Calculated properties

compound  space group  system  method  remark  result
Au8Ge  I4/mmm  (110) surface, 6.2 Å film  HSE03  -  vacuum work function 5.09 eV
Y$_{2}$PdCuAl$_{4}$  Amm2, orthorhombic  (010) facet, film 10.6 angstroms in thickness  AM05  -  vacuum work function 3.60 eV
SbSe$_{2}$  C2/m, monoclinic  free-standing 2D crystal, 4-layer stack  HSE12s  -  electron affinity 3.88 eV
ordered Ta$_{0.5}$Nb$_{0.5}$P  Pm, monoclinic  -  r2SCAN  -  volume 15.4 A^3/atom
SrBi2Al2O7  R32  Si substituting for Al, 1 in 8  r2SCAN  -  calculated largest E$_{g}$ near the Fermi energy 3.396 eV; calculated HOMO-LUMO gap 0.000 eV
Au2FeCoF12  P-1  -  r²SCAN+rVV10  doubtful  reciprocal of the direction-averaged inverse hole effective mass 3.559 m_e
Ti2InN  R3m  (11-20) surface, 4.6 Å film  PET-MAD-S 1.6 (machine-learned potential)  -  surface energy σ 2.02 J/m2
LaFAt$_{2}$  R3m, rhombohedral  -  LDA  doubtful  effective mass of electrons 0.51 m_e
CdZn3S4  R3m  -  PET-OMAD-S+D3(BJ) (machine-learned potential)  -  E$_{f}$ -0.80 eV per atom
Ca5Bi3  P63/mcm  neutral Bi vacancy, 32-atom cell, Ca-rich  r²SCAN+SOC  doubtful: it includes the strain energy of another functional's geometry  formation energy 0.58 eV
HfVGe  P4/nmm, tetragonal  (100) facet, film 7.3 angstroms in thickness  r²SCAN+SOC  -  vacuum work function 4.18 eV
YBiO$_{4}$  P2/c, monoclinic  -  PBEsol  -  E$_{f}$ -2.09 eV per atom